{"formula": "Ag₂CdGeS₄", "sg": "Pna2₁", "case": "temperature: 300, mass of: S, mass: 24.0", "xc": "Boltzmann equation in r2SCAN, with S's mass set to 24", "share of the lattice thermal conductivity that is tunnelling between modes at 300 K by the Boltzmann equation in r2SCAN, with one element's mass changed [%]": 32.53, "share of the heat-carrying phonons' scattering that is by four-phonon collisions at 300 K by the Boltzmann equation in r2SCAN, with one element's mass changed [%]": 26.3, "free path beyond which half of the heat is carried at 300 K by the Boltzmann equation in r2SCAN, with one element's mass changed [nm]": 22.2, "lattice thermal conductivity along a at 300 K by the Boltzmann equation in r2SCAN, with one element's mass changed [W/(m K)]": 0.43, "lattice thermal conductivity along b at 300 K by the Boltzmann equation in r2SCAN, with one element's mass changed [W/(m K)]": 0.48, "lattice thermal conductivity along c at 300 K by the Boltzmann equation in r2SCAN, with one element's mass changed [W/(m K)]": 0.51}
{"formula": "chalcopyrite CdSiAs₂", "case": "temperature: 300, mass of: Cd, mass: 28.1", "xc": "Boltzmann equation in r2SCAN, with Cd's mass set to 28.1", "share of the lattice thermal conductivity that is tunnelling between modes at 300 K by the Boltzmann equation in r2SCAN, with one element's mass changed [%]": 0.74, "share of the heat-carrying phonons' scattering that is by four-phonon collisions at 300 K by the Boltzmann equation in r2SCAN, with one element's mass changed [%]": 15.0, "free path beyond which half of the heat is carried at 300 K by the Boltzmann equation in r2SCAN, with one element's mass changed [nm]": 207.8, "lattice thermal conductivity along a at 300 K by the Boltzmann equation in r2SCAN, with one element's mass changed [W/(m K)]": 16.56, "lattice thermal conductivity along b at 300 K by the Boltzmann equation in r2SCAN, with one element's mass changed [W/(m K)]": 16.56, "lattice thermal conductivity along c at 300 K by the Boltzmann equation in r2SCAN, with one element's mass changed [W/(m K)]": 14.22}